Simulation summary

We ran HSE06 on r²SCAN geometries on SiGe (F-43m) with Ga on 3.12% of the Ge sites (7.3×10²⁰ cm⁻³) (ordered alloy, periodic array of neutral dopants, at the undoped r2SCAN lattice, no spin-orbit coupling) (remark: not checked against measurements) and found that its Fermi level below the valence band edge (undoped host with as many holes in jellium) is 0.295 eV. When the 4H polytype of SiC (P6₃mc) with boron substituted for 2.78% of its silicon atoms (1.3×10²¹ dopants per cm³) (charge-neutral periodic doping, hexagonal site bonded to 4 carbon atoms, cell fixed to the undoped r2SCAN lattice, dopant site symmetry 3m, no spin-orbit interaction) is calculated with TASK on r²SCAN geometries (remark: not checked against measurements; another form is close in energy, and other methods may prefer it), the Fermi level below the valence band edge (undoped host with as many holes in rigid bands) is 0.204 eV and the density of states at the Fermi level (undoped host with as many holes in rigid bands) is 9.8e+21 per eV per cm³. When 2H-MoSe2 (P63/mmc) with Ta on 4.17% of the Mo sites (6.7×10²⁰ cm⁻³) (bulk layered crystal, periodic array of neutral dopants, at the undoped r2SCAN+rVV10 lattice, no spin-orbit coupling) is calculated with TASK on r²SCAN+rVV10 geometries (remark: not checked against measurements; the sampled k-points may miss some valleys), the Fermi level below the valence band edge is 0.253 eV and the Fermi level below the conduction band edge is 1.435 eV. We ran r2SCAN on the F-43m GaAs host with beryllium incorporated at 3.12% of the gallium lattice positions (6.9×10²⁰ cm⁻³) (neutral dopants in a periodic supercell, undoped r2SCAN lattice parameters, without SOC) (remark: not checked against measurements) and found that its Fermi level below the valence band edge (undoped host with as many holes in rigid bands) is 0.225 eV and its density of states at the Fermi level (undoped host with as many holes in rigid bands) is 4.7e+21 per eV per cm³. When crystalline SiGe (F-43m) containing 6.25 In_Si impurities per hundred Si sites (1.5×10²¹ cm⁻³) (non-SOC calculation, ordered alloy host at its undoped r2SCAN lattice constants, periodic neutral impurity array) is calculated with LAK on r²SCAN geometries (remark: not checked against measurements), the Fermi level below the valence band edge (undoped host with as many holes in rigid bands) is 0.442 eV and the density of states at the Fermi level (undoped host with as many holes in rigid bands) is 5.6e+21 per eV per cm³. We ran r²SCAN on r²SCAN+rVV10 geometries on hexagonal 2H-MoS$_{2}$ (P63/mmc) with S sites 1% occupied by As (3.7×10²⁰ dopants/cm³) (layered bulk, neutral dopants in a periodic supercell, undoped r2SCAN+rVV10 lattice parameters, without SOC) (remark: not checked against measurements) and found that its Fermi level below the valence band edge (undoped host with as many holes in rigid bands) is 0.241 eV and its density of states at the Fermi level (undoped host with as many holes in rigid bands) is 2.3e+21 per eV per cm³. When GaAs (F-43m) with Ge on 3.12% of the As sites (6.9×10²⁰ cm⁻³) (periodic array of neutral dopants, at the undoped r2SCAN lattice, no spin-orbit coupling) is calculated with TASK on r²SCAN geometries (remark: not checked against measurements), the Fermi level below the valence band edge is 0.223 eV and the Fermi level below the conduction band edge is 1.706 eV. We ran TASK on r²SCAN geometries on Si$_{3}$Ge (space group P-4m2) in which Al replaces 1.04% of the Si atoms (3.8×10²⁰ cm⁻³) (ordered alloy, periodic array of neutral dopants, site beside 2 Si and 2 Ge, at the undoped r2SCAN lattice, site symmetry mm2, no spin-orbit coupling) (remark: not checked against measurements; another form is close in energy, and other methods may prefer it) and found that its Fermi level below the valence band edge (undoped host with as many holes in jellium) is 0.209 eV. We ran LAK on r²SCAN geometries on Si$_{3}$Ge (space group P-4m2) in which B replaces 1.56% of the Ge atoms (1.9×10²⁰ cm⁻³) (non-SOC calculation, ordered alloy host at its undoped r2SCAN lattice constants, periodic neutral impurity array) (remark: not checked against measurements) and found that its Fermi level below the valence band edge (undoped host with as many holes in jellium) is 0.120 eV. When the 4H polytype of SiC (P6₃mc) with indium substituted for 2.08% of its silicon atoms (1.0×10²¹ dopants per cm³) (charge-neutral periodic doping, hexagonal site bonded to 4 carbon atoms, cell fixed to the undoped r2SCAN lattice, dopant site symmetry 3m, no spin-orbit interaction) is calculated with TASK on r²SCAN geometries (remark: not checked against measurements; another form is close in energy, and other methods may prefer it), the Fermi level below the valence band edge (undoped host with as many holes in jellium) is 0.167 eV. We ran TASK on r²SCAN geometries on Zn-substituted GaN (P63mc, Ga-site dopant fraction 6.25%, dopant concentration 2.7×10²¹ cm⁻³) (neutral dopants in a periodic supercell, undoped r2SCAN lattice parameters, without SOC) (remark: not checked against measurements) and found that its Fermi level below the valence band edge (undoped host with as many holes in jellium) is 0.273 eV. When crystalline GaAs (F-43m) containing 6.25 Zn_Ga impurities per hundred Ga sites (1.4×10²¹ cm⁻³) (neutral dopants in a periodic supercell, undoped r2SCAN lattice parameters, without SOC) is calculated with HSE06 on r²SCAN geometries (remark: not checked against measurements), the Fermi level below the valence band edge (undoped host with as many holes in rigid bands) is 0.354 eV and the density of states at the Fermi level (undoped host with as many holes in rigid bands) is 6.2e+21 per eV per cm³. When the F-43m SiGe host with gallium incorporated at 0.926% of the silicon lattice positions (2.2×10²⁰ cm⁻³) (non-SOC calculation, ordered alloy host at its undoped r2SCAN lattice constants, periodic neutral impurity array) is calculated with LAK on r²SCAN geometries (remark: not checked against measurements), the Fermi level below the valence band edge is 0.128 eV and the Fermi level below the conduction band edge is 1.208 eV. When B-doped 4H-SiC (P6₃mc, 0.781% of Si sites substituted, 3.8×10²⁰ cm⁻³) (charge-neutral periodic doping, hexagonal site bonded to 4 carbon atoms, cell fixed to the undoped r2SCAN lattice, dopant site symmetry 3m, no spin-orbit interaction) is calculated with r2SCAN (remark: not checked against measurements; another form is close in energy, and other methods may prefer it), the Fermi level below the valence band edge (undoped host with as many holes in jellium) is 0.085 eV. We ran LAK on r²SCAN+rVV10 geometries on hexagonal 2H-WSe$_{2}$ (P63/mmc) with W sites 2% occupied by V (3.2×10²⁰ dopants/cm³) (layered bulk, neutral dopants in a periodic supercell, undoped r2SCAN+rVV10 lattice parameters, without SOC) (remark: not checked against measurements) and found that its Fermi level below the valence band edge (undoped host with as many holes in rigid bands) is 0.207 eV and its density of states at the Fermi level (undoped host with as many holes in rigid bands) is 2.4e+21 per eV per cm³. We ran LAK on r²SCAN geometries on the F-43m GaAs host with zinc incorporated at 1.56% of the gallium lattice positions (3.4×10²⁰ cm⁻³) (neutral dopants in a periodic supercell, undoped r2SCAN lattice parameters, without SOC) (remark: not checked against measurements) and found that its Fermi level below the valence band edge (undoped host with as many holes in jellium) is 0.141 eV.